At the r2SCAN with HSE06 band edges level, interstitial F in ZrO2 (Pca21) (remark: a lower state may be missing) shows a zero phonon line (electron capture at charge 0) of 4.14 eV, a relaxation energy (electron capture at charge 0) of 1.59 eV, a mean phonon energy (electron capture at charge 0) of 61 meV, a classical barrier to nonradiative capture (electron capture at charge 0) of 1.03 eV and an emission width at 300 K (electron capture at charge 0) of 0.81 eV.
According to transition-state theory on r2SCAN+rVV10, SiH4 adsorbed on Si0.5Ge0.5(100)(2×1) at 1 ML Cl coverage (one Cl on each dimer atom) (1.22 nm² surface unit cell) (remark: not checked against measurements; one random arrangement of the alloy) has a Arrhenius activation energy of molecular desorption (250 °C) of 0.02 eV, a log10 of the prefactor of molecular desorption in s⁻¹ (250 °C) of 13.0, a log10 of the rate constant of molecular desorption in s⁻¹ (150 °C) of 12.7, a log10 of the rate constant of molecular desorption in s⁻¹ (250 °C) of 12.8, a log10 of the rate constant of molecular desorption in s⁻¹ (350 °C) of 12.8 and a log10 of the rate constant of molecular desorption in s⁻¹ (450 °C) of 12.8.
At the ωB97M-V//r2SCAN+rVV10 level, the reaction O-H* + AlCl3 → O-AlCl2* + HCl on amorphous SiO2 surface bearing 4.1 OH groups per nm² (1.45 nm² surface unit cell) (remark: r2SCAN+rVV10 missed its lab check on barriers; one patch of a glass that a learned potential made; the adsorbed and transition states count from slightly different forms of the surface; the slab has a lower form) shows an activation barrier (from the adsorbed state) of 0.75 eV.
According to PBE0-D3(BJ)//ωB97X-D3(BJ), the gas-phase dissociative electron attachment e⁻ + ZrCl4(NMe3) → ZrCl3(NMe3) + Cl⁻ (remark: not checked against measurements) has a thermochemical threshold energy at 0 K of 1.11 eV.
At the rev-vdW-DF2 level, Ta2O5 (C2/m) (remark: not checked against measurements; has imaginary modes) shows a harmonic free energy of formation at 200 °C (from solid Ta and O2 gas at 1 bar) of -2.639 eV/atom, a harmonic free energy of formation at 300 °C (from solid Ta and O2 gas at 1 bar) of -2.575 eV/atom and a harmonic free energy of formation at 400 °C (from solid Ta and O2 gas at 1 bar) of -2.512 eV/atom.
At the PBEsol on HSE06 geometries level, a Pt_Si center in c-Si (charge +1, spin 1/2, about C3v symmetry, nucleus: Pt with 4 Si at 2.36 to 2.37 Å, part of the defect, 2.37 Å from the atom with the most spin) shows a net spin on the atom (in its Voronoi cell) of 0.164 electrons.
According to rev-vdW-DF2 with HSE06 band edges, a Zn_Cu center in Cu2O (Pn-3m) (chemical potentials referenced to the elemental phases) (remark: not checked against measurements) has a formation energy with Fermi level in mid gap of 0.04 eV and a most stable charge with Fermi level in mid gap of 1 e.
According to r2SCAN+rVV10, NiCp2 adsorbed on hydroxylated α-Al2O3(0001), with 15.3 bridging OH per nm² (intact molecule, surface coverage 0.73 nm^-2) has a net Bader charge on the adsorbate of -0.01 e, a vacuum level shift on adsorption of 0.10 eV and a magnitude of the adsorbate's Hirshfeld spin moment of 1.99 μB.